DFT results

Formula	Space group	Theory	Calculated E_g (direct) [eV]
rhombohedral KAsF₆	-	HSE06 hybrid DFT	8.43
KVBr₆	#205	HSE06 hybrid DFT	1.38